Calculated properties

According to DFT-HSE06, the PbYbLi (11-20) surface [P-6m2] (9.7 Å film) has a workfunction of 3.58 eV.

At the LDA (VWN) level, RuMnTa₂ [P4/mmm] shows a density of states N(E) averaged over approximately E_F ± 0.2 eV of 0.928 states/eV per atom, a ⟨v_F⟩ of 2.946 10⁵ m/s and a largest local spin magnetic moment μ_spin of 0.000 Bohr magnetons.

At the DFT-HSE06 level, the (100) surface of PtNi3 [I4/mmm] (9.0 Å film) (remark: doubtful: the cells may be in different spin or electronic states, so their differences needn't come from the stated change) shows a density of states N(E) averaged over approximately E_F ± 0.2 eV of 0.234 states/eV per atom, a spin polarisation in the vicinity of the Fermi level of -8.49 % and a largest local spin magnetic moment μ_spin of 1.273 Bohr magnetons.

According to PET-OMAD-S (machine-learned potential), a neutral Ca vacancy in Ca2Pd9Bi [P4/mmm] (24-atom cell, from the pure elements) has a formation energy E_f of 3.90 eV.

According to HSE12s, a sheet of In2TeSe [P-3m1] (2 layers) has a theoretical energy gap of 1.59 eV.

According to DFT-HSE06, the (100) surface of SrGaP [Pnma] (10.8 Å film) (remark: doubtful: the run may have ended in a false, metastable or unconverged electronic or spin state) has a workfunction of 3.71 eV.

At the DFT-PBEsol level, the KH₂N (100) surface [P2₁2₁2] (9.2 Å film) shows a theoretical minimum direct band gap of 2.045 eV.

At the DFT-r2SCAN level, the NbTa₂C₃ (001) surface [Cmcm] (6.7 Å film) shows a mean nearest-neighbor separation of 2.157 angstrom, a slab thickness d between the centres of the outermost atoms of 4.680 angstrom and a shortest interatomic distance of 2.078 angstrom.

At the DFT-r2SCAN level, a substitutional indium impurity at the tin site (In_Sn) in Sn₂GaMg₉ [P4/mmm] (1 in 8) shows a ΔE_sub of 0.18 eV.

According to DFT-PBEsol, a substitutional antimony impurity at the selenium site (Sb_Se) (site 3 of 3) in ordered ZnSe₀.₃₇₅Te₀.₆₂₅ [P3m1] (1 in 9) has a theoretical HOMO-LUMO energy gap ΔE_HL of 0.000 eV.

At the PET-OMat-S (machine-learned potential) level, Au₃K₃As₂ [R-3m] shows a volume of 29.3 Å^3/atom.

At the DFT-HSE06 level, PtCo₆Nb₅ [Immm] (remark: doubtful: it includes the strain energy of another functional's geometry) shows a heat of formation of 0.22 eV atom⁻¹.

According to SCAN+rVV10, the beta-molybdenum digermanide (100) surface [I4/mmm] (9.9 Å film) (remark: doubtful: it includes the strain energy of another functional's geometry) has a surface energy per unit area of 2.43 J/m^2.

At the DFT-r2SCAN level, the (010) surface of Ca5S4Se [C2/m] (8.0 Å film) shows a theoretical minimum direct band gap of 2.736 eV.

According to DFT-HSE06, the SnPd₂Tb (110) surface [Fm-3m] (4.7 Å film) has a theoretical energy gap of 0.00 eV.

According to BEEF-vdW, an atomically thin sheet of Mn₂CdBr₆ [P-31m] (2 layers) has a net spin moment of 1.11 Bohr magnetons per atom.